First-principles data

r2SCAN gives an added oxygen atom in amorphous Ti42Si8N50 (in one cell, at the highest saddle of the easiest endless path, with nearby atoms Ti 2.01, Si 2.02, Ti 2.03 Å away, without zero-point energy) (remark: not checked against measurements; a most stable site has a host atom moved to another place, and a lower one may have been missed; for H in metallic glasses such barriers are mostly above the measured ones; a learned potential made the glass) an activation energy for diffusion of 2.53 eV. RPBE on rescaled r2SCAN geometries predicts that an added fluorine atom in amorphous W36Si14N50 (in one cell, at the highest saddle of the easiest endless path, with nearby atoms W 2.11, N 2.20, N 2.25, W 2.29, N 2.30, W 2.48 Å away, without zero-point energy) (remark: not checked against measurements; the glass itself settled at a site, which makes this unsure; a most stable site has a host atom moved to another place, and a lower one may have been missed; an unconverged hop may be higher; for H in metallic glasses such barriers are mostly above the measured ones; a learned potential made the glass) has an activation energy for diffusion of 3.65 eV. r2SCAN gives an added argon atom in amorphous WSi2 (in one cell, at the highest saddle of the easiest endless path, with nearby atoms W 2.59, Si 2.61, Si 2.62, Si 2.65, Si 2.70, W 3.21, W 3.32 Å away, without zero-point energy) (remark: not checked against measurements; a site's energy may be too low, if the glass itself settled; a most stable site has a host atom moved to another place, and a lower one may have been missed; for H in metallic glasses such barriers are mostly above the measured ones; a learned potential made the glass) an activation energy for diffusion of 4.75 eV. RPBE on rescaled r2SCAN geometries predicts that an added sulfur atom in amorphous Ta2N (in one cell, at the highest saddle of the easiest endless path, with nearby atoms Ta 2.35, Ta 2.40, Ta 2.41, Ta 2.44, Ta 2.60, N 2.68, Ta 2.68 Å away, without zero-point energy) (remark: not checked against measurements; a most stable site has a host atom moved to another place, and a lower one may have been missed; an unconverged hop may be higher; for H in metallic glasses such barriers are mostly above the measured ones; a learned potential made the glass) has an activation energy for diffusion of 2.94 eV.